1. YCuGa2 (space group R-3m): r²SCAN formation enthalpy -0.55 eV per atom
2. Li(NH3)B3H8 (space group Cc): r2SCAN+rVV10 formation enthalpy -0.27 eV per atom
3. La2MgRh5B2 (space group P4/mbm): r²SCAN formation enthalpy -0.66 eV per atom
4. BaMg2Au2 (space group I4/mmm): r²SCAN formation enthalpy -0.65 eV per atom